diamond cubic Si (space group Fd-3m), Ge on Si's site next to interstitial Co, charge +1, spin 1, about C2v symmetry, nucleus: Si with 4 Si at 2.35 to 2.39 Å and 1 Co at 2.42 Å, 2.42 Å from the atom with the most spin, mean of 2 alike
functional: r2SCAN on HSE06 geometries
N↑ − N↓ in the atom's Voronoi cell: 0.048 electrons